Task: estimate the HSE06-D3(BJ)//r²SCAN+rVV10 with a ωB97M-V cluster correction result for the etch step (*Si)SiF3 → *SiF + SiF2(g) (SiF2 leaving; once the site has reacted with 2 F2) on Si(110), with one F on each top Si atom (1.25 nm² cell) (remark: r2SCAN+rVV10 missed its lab check on barriers).
Answer: activation energy 1.52 eV

Task: estimate the RPBE//r²SCAN+rVV10 result for the etch step (*O)3SiF + HBr(g) → (*O)2SiBrF + *OH (HBr breaking the Si-O back bond) on α-cristobalite SiO2(101) with 4.9 single silanols per nm² (1.63 nm² cell) (remark: r2SCAN+rVV10 missed its lab check on barriers).
Answer: ΔE‡ relative to the adsorbed reactants 1.48 eV, energy of the transition state with respect to the infinitely separated reactants 1.43 eV and E_a,rev 0.00 eV